Computed values

formula; symmetry; case; method; remark; result
reaction Ir(CO)4(g) + e⁻ → Ir(CO)3(g) + CO⁺(g) + 2e⁻; -; -; r²SCAN-D4//ωB97X-D3(BJ); not checked against measurements; thermodynamic energy threshold E_thr at 0 K 15.47 eV
rutile-phase TiO2 containing 2 Al in place of Ti and 1 vacant O site per 16 formula units; -; lowest arrangement found, (101) film clamped to the lattice of IrO2, space group Cm, the ideal rutile cell's axes, single domain at 0 K and fixed strain; DFT-LDA; "the same calculation in r2SCAN+rVV10 missed its lab check; the rutile cell can't hold a distortion that may lower it; functionals give different space groups; for one orientation of the dopants; the cell is polar, so this may be a frozen ferroelectric's response; r2SCAN+rVV10 missed a lab check of how strain shifts anatase's soft mode; undoped rutile TiO2 comes out much too soft"; "induced out-of-plane polarisation at a field of 1 MV/cm, in the softer sense 14.89 μC/cm2; capacitive energy density at 1 MV/cm (E ⊥ film plane, softer bias direction) 6.17 J/cm³"
gas-phase dissociation SiF3(NEtMe)⁺ → SiF2(NEtMe)⁺ + F; -; -; ωB97M-V//ωB97X-D3(BJ); not checked against measurements; dissociation energy at 0 K 5.13 eV
gas-phase negative ion formation via e⁻ + HfOCl → HfO + Cl⁻; -; -; PBE0-D3(BJ)//ωB97X-D3(BJ); not checked against measurements; thermodynamic energy threshold E_thr at 0 K 0.90 eV
solid molybdenum formation via MoF6(g) + 3/2 SiH4(g) → Mo(s) + 3/2 SiF4(g) + 3 H2(g); -; -; optB88-vdW//rev-vdW-DF2; this method missed its lab check, putting depositions too far uphill; "ΔE_rxn (electronic) -6.16 eV; reaction free energy at 200 °C with each gas at 1 bar -7.23 eV; reaction free energy at 300 °C with each gas at 1 bar -7.44 eV; reaction free energy at 400 °C with each gas at 1 bar -7.65 eV"
AlN (wurtzite), Zn content 16.7% and Zr content 16.7% of cation sites; -; (0001) film, in-plane biaxial strain +3%, a single quasi-random Al32Zn8Zr8N48 configuration; GGA-PBEsol; not checked against measurements; longitudinal bulk acoustic wave velocity along the c axis, open circuit 7.75 km/s
orthorhombic MoN (molybdenum mononitride); Pnma; aluminum-on-nitrogen substitution, element-rich limits at μ_i = μ_i(pure element) or where a vacancy formation energy reaches zero, other compounds neglected; RPBE on r²SCAN geometries; "not checked against measurements; the perfect host can distort, which makes this less sure"; "dissolution energy of Al from bulk Al (Mo-rich) 4.79 eV; dissolution energy of Al from bulk Al (N-rich) 5.23 eV"
bare TiN(100) slab; -; "reaction Ru(EtCp)(dmpd) → Ru(EtCp)* + dmpd* (Ru(EtCp)(dmpd) = (2,4-dimethylpentadienyl)(ethylcyclopentadienyl)ruthenium) at a full inhibitor layer of butanethiol (bound by BuSH → C4H9S* + ½ H2; 5.6 per nm²), 1.78 nm² surface unit cell, gas-phase pressure of 10 Pa"; transition-state theory on r²SCAN+rVV10; "not checked against measurements; a surface atom is drawn up, over an unknown barrier; from a constrained structure, not a true saddle; its electronic state is in doubt; the inhibitors move aside, over an unknown barrier; the reference layer relaxed to a lower form; the top may be a constrained point on the way into the layer; with estimated vibrations"; "base-10 logarithm of the Arrhenius A factor for reaction from the adsorbed precursor state in s⁻¹ at 250 °C 13.9; log10 k_fwd (k_fwd in s⁻¹, adsorbed reactant) at 250 °C -62.7"
GaN (wurtzite), Ca content 25% and Zr content 25% of cation sites; -; 0 GPa, Ga24Ca12Zr12N48 quasirandom supercell, single configuration, one polar domain; DFT-LDA; not checked against measurements; "second-order elastic constant C11 214 GPa; second-order elastic constant C12 130 GPa; second-order elastic constant C13 112 GPa; second-order elastic constant C33 131 GPa; second-order elastic constant C44 61 GPa"
Pd5Ga3; Pbam; r2SCAN structure, axes c < a < b; LAK + Boltzmann transport with a constant relaxation time; "the same calculation in r2SCAN missed its lab check on Hall coefficients for a constant mean free path; a component's sign depends on the scattering that is assumed"; "ordinary R_H (B ∥ a, B → 0, 295 K) 0.525 ×10⁻¹⁰ m³/C; ordinary R_H at 295 K (H ∥ b, low-field limit, negative if electron-like) 0.213 ×10⁻¹⁰ m³/C; low-field ordinary Hall coefficient R_H at 295 K for B ∥ c -1.32 ×10⁻¹⁰ m³/C; ordinary R_H at 295 K (low-field limit, directional average, negative if electron-like) -0.195 ×10⁻¹⁰ m³/C"
otherwise H-covered Si(001)-2×1; -; reaction SiH4(g) → SiH3* + H* (dissociative adsorption) at the two atoms of one dimer (bare Ge and bare Ge), 2.36 nm² cell; RPBE//r²SCAN+rVV10; not checked against measurements; "ΔE_ads before reaction (negative if bound) 0.07 eV; energy of reaction, from isolated reactants to product -1.14 eV"
aqueous reaction between the OH⁻ anion and SiCl(OH)2-Cl that breaks the Si–Cl bond; -; 3 more waters included explicitly, 1 mol dm⁻³ etchant, proceeds directly with no adduct; ωB97M-V/SMD//B3LYP-D4; this method missed its lab check; "gas-phase ΔE_el part of the activation Gibbs energy at 25 °C 75.2 kJ/mol; solvation part of ΔG_act (continuum model, T = 25 °C) -25.8 kJ/mol; ZPE part of the Gibbs barrier (25 °C) -2.5 kJ/mol; thermal correction to ΔH‡ at 25 °C (ZPE not included) -0.2 kJ/mol; entropy correction (-TΔS) to the Gibbs activation energy at 25 °C 0.4 kJ/mol"